First-principles data

1. Ti (P6₃/mmc), S at a vacancy trap site, vacancies in equilibrium, under 1 bar of S2, if no compound forms: RPBE on rescaled r²SCAN geometries (remark: not checked against measurements; beyond the dilute limit, so only a formal value) common logarithm of the equilibrium S-to-host atom ratio in solid solution at 100 °C 12.7, common logarithm of the equilibrium S-to-host atom ratio in solid solution at 400 °C 5.2, common logarithm of the equilibrium S-to-host atom ratio in solid solution at 800 °C 1.8
2. Ru (P6₃/mmc), S at a vacancy trap site, vacancies in equilibrium, under 1 bar of S2, if no compound forms: DFT (r2SCAN) (remark: not checked against measurements) common logarithm of the equilibrium S-to-host atom ratio in solid solution at 100 °C -20.9, common logarithm of the equilibrium S-to-host atom ratio in solid solution at 400 °C -13.1, common logarithm of the equilibrium S-to-host atom ratio in solid solution at 800 °C -9.4
3. Ta (Im-3m), S at a vacancy trap site, vacancies in equilibrium, under 1 bar each of H2S and H2, if no compound forms: r²SCAN+rVV10 on rescaled r²SCAN geometries (remark: not checked against measurements; beyond the dilute limit, so only a formal value) common logarithm of the equilibrium S-to-host atom ratio in solid solution at 800 °C -1.6
4. molybdenum nitride MoN (Pnma), sulfur at an interstitial site (Sᵢ), S takes a site of N and pushes that atom out, under 1 bar of S2, if no compound forms: RPBE on rescaled r²SCAN geometries (remark: not checked against measurements; the defect's cell may have distorted, which slightly raises its energy; the small cell strains the interstitial, raising its energy) common logarithm of the equilibrium S-to-host atom ratio in solid solution at 100 °C -53.8, common logarithm of the equilibrium S-to-host atom ratio in solid solution at 400 °C -32.2, common logarithm of the equilibrium S-to-host atom ratio in solid solution at 800 °C -22.1
5. tungsten carbide WC (P-6m2), sulfur at an interstitial site (Sᵢ), S takes a site of C and pushes that atom out, under 1 bar each of H2S and H2, if no compound forms: PBEsol on rescaled r²SCAN geometries (remark: not checked against measurements) common logarithm of the equilibrium S-to-host atom ratio in solid solution at 100 °C -81.6, common logarithm of the equilibrium S-to-host atom ratio in solid solution at 400 °C -46.4, common logarithm of the equilibrium S-to-host atom ratio in solid solution at 800 °C -29.9
6. titanium silicide TiSi (Pnma), sulfur at an interstitial site (Sᵢ), under 1 bar each of H2S and H2, if no compound forms: PBEsol on rescaled r²SCAN geometries (remark: not checked against measurements) common logarithm of the equilibrium S-to-host atom ratio in solid solution at 100 °C -39.7, common logarithm of the equilibrium S-to-host atom ratio in solid solution at 400 °C -23.3, common logarithm of the equilibrium S-to-host atom ratio in solid solution at 800 °C -15.7